crystal; symmetry; method; result
Cs6VF12; No. 148; r²SCAN; "NN V–F separation 1.78 Å; NN Cs–F separation 2.77 Å"
Ba2Pd6AgSb; No. 12; r²SCAN; "NN Pd–Sb separation 2.58 Å; NN Pd–Ag separation 2.72 Å; NN Ba–Pd separation 3.32 Å"